According to HSE, vanadium(III) oxyfluoride (Ama2) has a calculated direct band gap of 2.15 eV. According to r²SCAN, LaMg6Si2 (P4/mmm) has a CIELAB lightness L* of 86, an a* value of -1, a colour coordinate b* of 2 and a chroma in the CIE L*a*b* colour space of 2. At the r²SCAN+rVV10 level, CoIn2Se4 (I-4) shows a highest spin moment in any atom-centred sphere of 2.35 Bohr magnetons. At the r²SCAN level, Sc3PuS4 (R-3m) shows a ⟨q_Bader⟩(Sc) of 1.65 e, a ⟨q_Bader⟩(Pu) of 1.32 e and a ⟨q_Bader⟩(S) of -1.57 e.